Simulation summary

HSE06 on r²SCAN geometries run on amorphous In-Zn-O with In:Zn = 2:1, O atom (bonded to 2 In and 2 Zn; 3.46 Å from the defect) at interstitial H (charge +1; as a hydroxyl; nearest metals In at 2.6 Å, In at 2.6 Å, Zn at 2.7 Å, Zn at 2.8 Å and Zn at 3.0 Å) (remark: such values missed their lab check; a learned potential made the glass; includes a lasting rearrangement of the glass; the sign means little, as η is near 1) finished: electric quadrupole coupling constant C_Q of the O-17 nucleus = 1.96 MHz
r2SCAN meta-GGA run on amorphous form of InGaZnO4, O atom (bonded to 1 In and 2 Ga at 1.86 to 2.21 Å), defect-free, quenched sample 8 (remark: such values missed their lab check; a learned potential made the glass) finished: electric quadrupole coupling constant C_Q of the O-17 nucleus = -3.53 MHz, quadrupolar asymmetry = 0.80
LAK on r²SCAN geometries run on amorphous oxide with a metal composition of In:Ga:Zn = 2:1:1, O atom (bonded to 2 In, 1 Ga and 1 Zn; to 3 In and 1 Ga without the defect; 2.82 Å from the defect) at an O vacancy holding one H (charge +1; as H on metal; the missing O was bonded to 1 In, 1 Ga and 1 Zn; nearest metals Zn at 1.7 Å, In at 2.1 Å, Ga at 2.5 Å, Ga at 3.0 Å and Zn at 3.6 Å) (remark: such values missed their lab check; a learned potential made the glass; includes a lasting rearrangement of the glass) finished: electric quadrupole coupling constant C_Q of the O-17 nucleus = -2.06 MHz
r2SCAN meta-GGA run on amorphous In-Zn oxide (In:Zn = 1:3), O atom (bonded to 4 Zn; 3.45 Å from the defect) at an O vacancy (charge 0; the missing O was bonded to 4 Zn; nearest metals Zn at 1.5 Å, Zn at 1.9 Å, Zn at 2.2 Å, Zn at 2.3 Å and Zn at 3.3 Å) (remark: such values missed their lab check; a learned potential made the glass; includes a lasting rearrangement of the glass) finished: electric quadrupole coupling constant C_Q of the O-17 nucleus = 2.03 MHz, quadrupolar asymmetry = 0.88
LAK on r²SCAN geometries run on amorphous In-Ga-Zn oxide (In:Ga:Zn = 3:2:1), O atom (bonded to 1 In, 1 Ga and 1 Zn; 3.17 Å from the defect) at an O vacancy holding two H (charge +2; as one H on metal and a hydroxyl; the missing O was bonded to 2 In and 1 Zn; nearest metals In at 1.9 Å, Zn at 2.3 Å, In at 2.6 Å, Ga at 2.9 Å and Ga at 3.3 Å) (remark: such values missed their lab check; a learned potential made the glass) finished: electric quadrupole coupling constant C_Q of the O-17 nucleus = -4.92 MHz
r2SCAN meta-GGA run on amorphous In-Ga-O with In:Ga = 3:1, O atom (bonded to 1 In and 2 Ga at 1.86 to 2.43 Å), defect-free, quenched sample 2 (remark: such values missed their lab check; a learned potential made the glass) finished: electric quadrupole coupling constant C_Q of the O-17 nucleus = 4.96 MHz, quadrupolar asymmetry = 0.70
LAK on r²SCAN geometries run on amorphous oxide with a metal composition of In:Ga:Zn = 1:3:2, O atom (bonded to 1 In and 2 Ga; 2.68 Å from the defect) at an O vacancy holding two H (charge +2; as one H on metal and a hydroxyl; the missing O was bonded to 2 In and 1 Ga; nearest metals Ga at 1.9 Å, In at 2.1 Å, In at 2.2 Å, Ga at 3.2 Å and Ga at 3.2 Å) (remark: such values missed their lab check; a learned potential made the glass) finished: electric quadrupole coupling constant C_Q of the O-17 nucleus = 5.11 MHz
r2SCAN meta-GGA run on amorphous In-Ga-O with In:Ga = 1:2, O atom (bonded to 3 Ga; 3.52 Å from the defect) at an O vacancy holding two H (charge +2; as one H on metal and a hydroxyl; the missing O was bonded to 4 Ga; nearest metals Ga at 1.8 Å, Ga at 2.0 Å, Ga at 2.2 Å, Ga at 2.2 Å and Ga at 3.3 Å) (remark: such values missed their lab check; a learned potential made the glass) finished: electric quadrupole coupling constant C_Q of the O-17 nucleus = 6.86 MHz, quadrupolar asymmetry = 0.25
HSE06 on r²SCAN geometries run on amorphous oxide with a metal composition of In:Ga:Zn = 3:1:2, O atom (bonded to 2 In and 1 Ga; 1.82 Å from the defect) at interstitial H (charge -1; as a hydroxyl; nearest metals In at 2.4 Å, In at 2.5 Å, Ga at 2.6 Å, Zn at 2.7 Å and Zn at 2.8 Å) (remark: such values missed their lab check; a learned potential made the glass; metals trap two of the electrons, and in HSE06 such forms are almost never as stable as charge +1) finished: electric quadrupole coupling constant C_Q of the O-17 nucleus = 5.29 MHz
HSE06 on r²SCAN geometries run on amorphous oxide with a metal composition of In:Ga:Zn = 4:2:3, O atom (bonded to 1 In, 2 Ga and 1 Zn at 1.91 to 2.31 Å), defect-free, quenched sample 3 (remark: such values missed their lab check; a learned potential made the glass; the sign means little, as η is near 1) finished: electric quadrupole coupling constant C_Q of the O-17 nucleus = 2.23 MHz
r2SCAN meta-GGA run on amorphous In-Ga-Zn oxide (In:Ga:Zn = 1:1:2), O atom (bonded to 4 Zn at 1.89 to 2.10 Å), defect-free, quenched sample 6 (remark: such values missed their lab check; a learned potential made the glass) finished: electric quadrupole coupling constant C_Q of the O-17 nucleus = -2.15 MHz, quadrupolar asymmetry = 0.81
HSE06 on r²SCAN geometries run on amorphous In-Ga oxide (In:Ga = 1:1), O atom (bonded to 1 In and 2 Ga; 3.56 Å from the defect) at an O vacancy (charge +2; the missing O was bonded to 2 In and 1 Ga; nearest metals In at 2.1 Å, In at 2.7 Å, Ga at 3.0 Å, Ga at 3.1 Å and Ga at 3.2 Å) (remark: such values missed their lab check; a learned potential made the glass; includes a lasting rearrangement of the glass) finished: electric quadrupole coupling constant C_Q of the O-17 nucleus = 5.38 MHz
HSE06 on r²SCAN geometries run on amorphous oxide with a metal composition of In:Ga:Zn = 5:1:6, O atom (bonded to 2 In and 2 Zn at 1.93 to 2.25 Å), defect-free, quenched sample 1 (remark: such values missed their lab check; a learned potential made the glass) finished: electric quadrupole coupling constant C_Q of the O-17 nucleus = 2.32 MHz